Simulation summary

rev-vdW-DF2 run on Cu(CF3C(O)CC(CF3)O)(cod) adsorbed on Al/Cu-terminated η2-CuAl(001) (axes b < c < a), cod: 1,5-cyclooctadiene (remark: some starts fell apart, so it may be short-lived) finished: d_Cu–O of the adsorbed species = 1.99 Å, longest O–C bond in the adsorbed species = 1.30 Å, longest C–F bond in the adsorbed species = 1.37 Å